r²SCAN run on LiMnRh4Al6 (P-3m1) finished: formation energy from the elements = -0.87 eV per atom